We ran HISS on the C_Si defect near the polar-face SiO2/4H-SiC interface (5.8 Å into the 4H-SiC from its (0001) silicon-face interface with SiO2 (interface 1)) (remark: one site in one model; shallow levels aren't counted) and found that its stable charge state at the VBM of 4H-SiC is 1 e and its stable charge state at the CBM of 4H-SiC is 0.00 e.

When an adlayer of C2H5 on W(110) (1.14 nm² cell) is calculated with rev-vdW-DF2, the mean energy of formation per adsorbate from CH4(g) and H2(g) at 8.8 per nm² is 1.30 eV.

We ran r2SCAN on r2SCAN+rVV10 geometries on an unsupported 6-cation-layer HfO2 (101) slab cleaved from the tetragonal P42/nmc phase (indexed on a 3.6 × 3.6 × 5.2 Å cell, 1×2 cell, bare, doped with 1 Si for Hf per 89 Å² cell, dopants in the middle layers) (remark: not checked against measurements) and found that its silicon doping energy ΔE for film + SiO2 (α-cristobalite) → doped film + HfO2 (monoclinic) is 0.790 eV per Si and its size of the change in the vacuum-level discontinuity caused by doping is 0.00 eV.

We ran scalar-relativistic r2SCAN on an isolated pair of neutral C and I atoms (lowest electronic state found, relative to the separate atoms) (remark: not checked against measurements) and found that its V(r = 1.1 Å) is 41.46 eV, its V(r = 1.2 Å) is 25.05 eV, its V(r = 1.3 Å) is 14.22 eV, its V(r = 1.4 Å) is 7.229 eV, its V(r = 1.5 Å) is 2.797 eV and its V(r = 1.6 Å) is 0.052 eV.

We ran r2SCAN+rVV10 on MoCl5 adsorbed on a full inhibitor layer of 3-hexyne (bound by hexyne → C6H9* + ½ H2; 2.8 per nm²) on bare TiN(100) surface (slab cell with a surface area of 1.78 nm²) (remark: not checked against measurements) and found that its energy change on adsorption of the intact molecule (negative if bound) is -2.99 eV.

We ran LDA on rutile-structured TiO2 with 1 aluminum substituted for titanium and 1 interstitially incorporated hydrogen per 8 formula units (lowest-energy configuration found, (101) film coherently strained to IrO2, space group P1) (remark: not checked against measurements; for one orientation of the dopants) and found that its calculated Eg is 2.24 eV.

We ran RPBE on NO adsorbed on bare NiAl(110) (coverage 1.08 per nm², intact) (remark: the same calculation in r2SCAN+rVV10 missed its lab check) and found that its adsorption energy, defined as E(adsorbate/surface) − E(surface) − E(free adsorbate) is -1.20 eV.

We ran PBE0-D3(BJ)/SMD//B3LYP-D4 on hydrolysis of Si(OSiH3)2F–OSiH3 (a cluster mimicking SiO2) at the Si–O bond promoted by NH3(aq) (associative pathway, 3 additional explicit waters, etchant concentration 1 mol/L) (remark: this method missed its lab check) and found that its Gibbs free energy of association of the separated reactants into the reactant complex at 25 °C is 30.9 kJ/mol, its first transition-state free energy with respect to infinitely separated reactants (silicon–oxygen bond formation and hydrogen transfer, 25 °C) is 61.1 kJ/mol, its free-energy difference at 25 °C (first intermediate, an adduct, minus separated reactants) is 11.8 kJ/mol, its G(INT2, adduct) − G(separated reactants) at 25 °C is 56.7 kJ/mol, its relative free energy ΔG of the adduct INT3 at 25 °C with the separated reactants as reference is 56.2 kJ/mol and its ΔGPC relative to isolated reactants (T = 25 °C) is 5.1 kJ/mol.

We ran r2SCAN+rVV10//rev-vdW-DF2 on the reaction RhH(PF3)4(g) + SiHCl3(g) + 1/2 H2(g) → RhSi(s) + 4 PF3(g) + 3 HCl(g) (remark: this method missed its lab check, putting depositions too far uphill) and found that its ΔE_elec of reaction is 3.44 eV, its Gibbs free energy change at 200 °C for gaseous reactants and products each at 1 bar is -0.03 eV, its Gibbs free energy change at 300 °C for gaseous reactants and products each at 1 bar is -0.69 eV and its Gibbs free energy change at 400 °C for gaseous reactants and products each at 1 bar is -1.35 eV.

We ran HSE06 (partly with r2SCAN force constants) + T-matrix and Boltzmann transport on a Cd-for-Si substitution in 4H-silicon carbide (4H, hex. Si site, net charge -2, excl. free-carrier scattering, orientation avg.) (remark: the same calculation in r2SCAN missed its lab check on dopants that give free carriers; the defect's scattering is probably a little low; rough, as it's largely extrapolated to long waves; from a small supercell, whose images affect the defect strongly) and found that its lattice part of the thermal conductivity at room temperature with 1 × 10²¹ defects per cm³ is 57.2 W m-1 K-1.

We ran ωB97M(2)//PBE0-D3(BJ) on the gas-phase reaction Cd(NEt2)2 → CdH(NEt2) + EtN=CHMe (remark: not checked against measurements) and found that its ΔH^‡(298 K), single step is 175.2 kJ/mol.

When aminated monoclinic HfO2(001) (3.8 bridging NH2/nm², 3.8 bridging OH/nm²) after adsorption of 3.8 HF/nm² (A = 1.05 nm² per surface cell) is calculated with r2SCAN+rVV10 (remark: a rebuilt layer, which a real surface needn't reach; the starting surface has a lower form), the highest occupied state of the slab relative to the vacuum level is -4.82 eV and the E_CBM − E_vac of the slab is -0.69 eV.